DFT results

Within ωB97M-V//ωB97X-D3(BJ), the reaction SbO2(g) + e⁻ → SbO⁺(g) + O(g) + 2e⁻ (remark: not checked against measurements) is found to have a reaction threshold energy from thermochemistry at 0 K of 11.15 eV.

Within PBE0-D3(BJ)//ωB97X-D3(BJ), the gas-phase DEA channel SiF2(NH2) + e⁻ → SiF2⁻ + NH2 (remark: not checked against measurements) is found to have a reaction threshold energy from thermochemistry at 0 K of 2.20 eV.